| crystal | symmetry | case | theory | theoretical band gap [eV] | experimental value |
|---|---|---|---|---|---|
| MgCl2 | P42/mnm | - | LDA | 4.32 | MgCl2 (R-3m): band gap 9.2 eV |
| ZrSi5N8 | No. 166 | - | LDA | 1.45 | - |
| ScIn2GaO6 | No. 146 | -1% (0001) biaxial strain | WC | 2.18 | - |
| h-BN | P63/mmc | +1% uniaxial strain along [11-20] | HSE06@PBE | 4.78 | unstrained BN (hexagonal, P63/mmc): band gap 5.8 eV (direct) |
| cubic perovskite KMgF3 | Pm-3m | -1% biaxial strain in the (110) plane | LDA | 6.72 | - |
| La2S2Te | No. 139 | pressurized to 2 GPa | HSE06@PBE | 1.92 | - |
| Hf2Ti2CN3 | No. 160 | +2% (0001) biaxial strain | PBE | 0.00 | - |
| Ni3In2S2 | No. 166 | +1.5% uniaxial strain parallel to [0001] | PBEsol | 0.00 | - |